Computed values

When a film with its surfaces parallel to the (110) planes of HfZr2Ag (ca. 9 Å thick, outermost zirconium exchanged for titanium) is calculated with r2SCAN, the WF is 3.67 eV. When Li3MgAl4 (P-4m2, No. 115) is calculated with r2SCAN, the electronic density of states near the Fermi level (within about 0.4 eV) is 0.309 states/eV per atom. We ran LDA on strontium thioaluminate (SrAl2S4) (I422, No. 97) (remark: doubtful) and found that its hole effective mass mh* harmonically averaged over directions is 1.282 mₑ. We ran N12 on substitutional Ga on the Hg site (site 1 of 3) in CdHg6SeTe6 (Imm2, No. 44) (site fraction 1/12) (remark: doubtful: it includes the strain energy of another functional's geometry) and found that its ΔE_sub is 0.03 eV. We ran r²SCAN+rVV10 on NaAg3ZrSe4 (P-43m, No. 215) and found that its E_f is -0.78 eV/atom. We ran PBEsol on Sc2MnRh3 (Cmmm, No. 65) and found that its bulk modulus B is 165 GPa. We ran r2SCAN on Mo substituting for Cr in LaCr2Si2C (P4/mmm) (1 in 8) and found that its electronic density of states near the Fermi level (within about 0.4 eV) is 0.520 states/eV per atom, its spin polarization ratio near the Fermi energy is -3.61 %, its net spin magnetic moment per cell is 9.16 Bohr magnetons and its largest local magnetic moment (spin contribution) is 1.627 Bohr magnetons. When a neutral O vacancy (next to 1 Al, 2 Ga and 1 Mg) in MgZnGa2Al2O8 (Imm2, No. 44) (28 atoms/cell) is calculated with HSE06, the mean outward displacement of first-shell atoms from the defect site is -0.054 angstrom and the displacement d_max of the most displaced host atom is 0.123 angstrom. We ran BLYP on ScHf4N4 (I4/m, No. 87) and found that its electronic density of states near the Fermi level (within about 0.2 eV) is 0.339 states/eV per atom. When GaSn2Sb (I-42d, No. 122) is calculated with HSE06, the electronic density of states near the Fermi level (within about 0.2 eV) is 0.007 states/eV per atom. We ran DD-PBE0 on a neutral F vacancy (site 2 of 2) in AgVF6 (P42/mcm, No. 132) (32 atoms/cell) and found that its calculated highest occupied to lowest unoccupied eigenvalue gap is 2.335 eV, its net spin magnetic moment per cell is 1 Bohr magnetons and its largest local magnetic moment (spin contribution) is 0.809 Bohr magnetons. When CaAuZn2(0 1 0) (Cmcm, No. 63) (film thickness 9.9 Å) is calculated with HSEsol (remark: doubtful), the electronic density of states near the Fermi level (within about 0.2 eV) is 0.480 states/eV per atom. When Au5Ag2Cu (I4/mmm, No. 139) is calculated with PET-OMAD-S (machine-learned potential), the minimum optical phonon frequency ω_min at the Γ point (imaginary modes negative) is 54.98 cm⁻¹. When LaRuIrP2(1 0 0) (P4/nmm, No. 129) (film thickness 4.2 Å) is calculated with r2SCAN (remark: doubtful), the electronic density of states near the Fermi level (within about 0.2 eV) is 0.686 states/eV per atom. We ran HSE06 on Fe2Ir(0 1 0) (Cmcm, No. 63) (film thickness 13.2 Å) (remark: not the ground state) and found that its total magnetic moment per atom is 2.28 μ_B/atom. We ran HSE06 on a neutral O vacancy (site 3 of 4) in Rb4CuSi2O7 (P-1, No. 2) (28 atoms/cell) and found that its calculated largest energy gap near the Fermi level is 2.047 eV, its calculated highest occupied to lowest unoccupied eigenvalue gap is 2.047 eV, its net spin magnetic moment per cell is 2 Bohr magnetons and its largest local magnetic moment (spin contribution) is 0.693 Bohr magnetons. We ran EAM (force field) on the (0001) surface of Ta5W2 (R-3m) (6.5 Å film) and found that its γ_surf is 2.72 J/m^2. We ran LDA on a (110) film of MgScAu2 (about 9 Å thick, with Cu for the outermost Au) and found that its electronic density of states near the Fermi level (within about 0.2 eV) is 0.623 states/eV per atom. We ran rev-vdW-DF2 on ZrBrClI2 (C2) (remark: doubtful) and found that its average electron effective mass is 2.37 mₑ. When the (11-20) surface of YScCu2O4 (P-3m1) (5.0 Å film) is calculated with HSE06, the conduction band minimum below the vacuum level is 1.57 eV. We ran PBEsol on Co substituting for Al in Cu2Sb-type MnAlGe (P4/nmm) (12.5% Co) and found that its electronic density of states near the Fermi level (within about 0.4 eV) is 0.546 states/eV per atom, its spin polarization ratio near the Fermi energy is -26.47 %, its net spin magnetic moment per cell is 16.35 Bohr magnetons and its largest local magnetic moment (spin contribution) is 1.972 Bohr magnetons. When ScTiP(1 0 0) (P4/nmm, No. 129) (film thickness 13.0 Å) is calculated with HSE06, the electronic density of states near the Fermi level (within about 0.2 eV) is 0.727 states/eV per atom. We ran MACE-MPA-0 (machine-learned potential) on AgCu4(1 1 0) (P4/mmm, No. 123) (film thickness 7.6 Å) and found that its γ_surf is 1.14 J/m^2. We ran PBEsol on the (10-10) surface of Co2Pd (P-62m) (7.8 Å film) and found that its γ_surf is 2.29 J/m^2.